[r2SCAN meta-GGA] α-quartz silica, Zr–O defect pair (Zr_Si–O_i), charge 0, C1 symmetry, atom: the defect's O, with 1 O and 1 Zr as neighbours: single-atom (Einstein) wavenumber (stiffest axis, with all other atoms held) = 652 cm-1, single-atom (Einstein) wavenumber (middle axis, with all other atoms held) = 522 cm-1, single-atom (Einstein) wavenumber (softest axis, with all other atoms held) = 158 cm-1
[HSE06 at r²SCAN's lattice] baddeleyite-type hafnium oxide, Zr–O defect pair (Zr_Hf–O_i), charge +2, C1 symmetry, atom: the defect's O, with 2 O and 2 Hf as neighbours: single-atom (Einstein) wavenumber (stiffest axis, with all other atoms held) = 720 cm-1
[r2SCAN meta-GGA] 4H-silicon carbide (P6_3mc), Si–H defect pair (Si_C–H_i), 4H polytype, charge -1, Cs symmetry, atom: the defect's H, with 3 Si as neighbours: single-atom (Einstein) wavenumber (stiffest axis, with all other atoms held) = 1911 cm-1, single-atom (Einstein) wavenumber (middle axis, with all other atoms held) = 1429 cm-1, single-atom (Einstein) wavenumber (softest axis, with all other atoms held) = 1321 cm-1
[r2SCAN meta-GGA] diamond cubic silicon (Fd-3m), Au–C defect pair (Au_Si–C_Si), charge -1, C3v symmetry, atom: the defect's C, with 3 Si and 1 Au as neighbours: single-atom (Einstein) wavenumber (stiffest axis, with all other atoms held) = 624 cm-1, single-atom (Einstein) wavenumber (middle axis, with all other atoms held) = 623 cm-1, single-atom (Einstein) wavenumber (softest axis, with all other atoms held) = 456 cm-1
[HSE06 at r²SCAN's lattice] β-silicon nitride (P6_3/m), Si-on-N antisite (Si_N), charge +2, C1 but nearly C3 symmetry, atom: the defect's Si, with 1 N and 3 Si as neighbours: single-atom (Einstein) wavenumber (stiffest axis, with all other atoms held) = 486 cm-1
[r2SCAN meta-GGA] α-alumina, Cl–N defect pair (Cl_O–N_O), charge 0, C1 symmetry, atom: the defect's N, with 4 Al as neighbours: single-atom (Einstein) wavenumber (stiffest axis, with all other atoms held) = 847 cm-1, single-atom (Einstein) wavenumber (middle axis, with all other atoms held) = 743 cm-1, single-atom (Einstein) wavenumber (softest axis, with all other atoms held) = 570 cm-1